Computed values

[AM05] HfNbTiGeO8 (P222) (remark: doubtful: it includes the strain energy of another functional's geometry): energy of mixing from HfNbTi2O8 and HfNbGe2O8 in the P422 structure = -26.37 meV/atom